First-principles data

At the PBEsol level, a neutral oxygen interstitial defect (O_i) in rhombohedral ScNbC2 (R-3m, No. 166) (28-atom simulation cell) shows a N(E) within ~0.4 eV of EF of 0.205 states/eV per atom. At the AM05 level, a zinc dopant on a magnesium site (Zn_Mg) in tetragonal Au2Mg (I4/mmm, No. 139) (with 11.1% zinc) shows a N(E) within ~0.4 eV of EF of 0.302 states/eV per atom. At the PBEsol level, a phosphorus dopant on a carbon site (P_C) (next to 3 Mo and 3 Ti) in trigonal TiMo3Al2C2 (P3m1, No. 156) (1 in every 8 substituted) shows a N(E) within ~0.4 eV of EF of 0.480 states/eV per atom. At the PBEsol level, P substituting for Si (site 5 of 5) in Si5C3Ge2 (Cm) (1 in 15) shows a N(E) within ~0.4 eV of EF of 0.170 states/eV per atom. At the PBE level, a neutral oxygen vacancy (V_O) (site 3 of 3) in orthorhombic WIr3O8 (Cmmm, No. 65) (24-atom simulation cell) shows a N(E) within ~0.4 eV of EF of 0.457 states/eV per atom. At the r²SCAN+rVV10 level, a bismuth dopant on a tellurium site (Bi_Te) in trigonal Sn2S3Te (P3m1, No. 156) (1 in every 4 substituted) shows a N(E) within ~0.4 eV of EF of 0.259 states/eV per atom. According to LDA, Cd substituting for Ga (next to 1 P and 3 Sb) in Ga2PSb (R3m) (12.5% Cd) has a N(E) within ~0.4 eV of EF of 0.150 states/eV per atom. At the LDA level, tetragonal Ca3Cu2O4Cl2 (I4/mmm, No. 139) shows a N(E) within ~0.4 eV of EF of 0.139 states/eV per atom. According to r²SCAN, orthorhombic NbMoW2Se8 (Pmm2, No. 25) has a N(E) within ~0.4 eV of EF of 0.305 states/eV per atom. According to r²SCAN, a neutral silicon vacancy (Vac_Si) (next to 4 Si, 6 Ti and 2 V) in orthorhombic Ti5V3Si8 (Cmmm, No. 65) (32-atom simulation cell) has a N(E) within ~0.4 eV of EF of 0.694 states/eV per atom. At the PBEsol level, a titanium dopant on a molybdenum site (Ti_Mo) in monoclinic MoAg (P21/m, No. 11) (1 in every 16 substituted) shows a N(E) within ~0.4 eV of EF of 0.585 states/eV per atom. According to PBEsol, MgZnHf4N6I2 (I4/mmm) (remark: doubtful) has a N(E) within ~0.4 eV of EF of 0.205 states/eV per atom. At the SCAN level, HfZrTi2Nb2N6 (C2) shows a N(E) within ~0.4 eV of EF of 0.373 states/eV per atom. At the PBE level, hexagonal GeSb (germanium antimonide) (P63/mmc, No. 194) shows a N(E) within ~0.4 eV of EF of 0.484 states/eV per atom. At the LAK level, IrCu6Al (P4/mmm) shows a N(E) within ~0.4 eV of EF of 0.341 states/eV per atom. According to PBEsol, Ga substituting for Al in AlCu (R-3m) (1 in 16) has a N(E) within ~0.4 eV of EF of 0.316 states/eV per atom.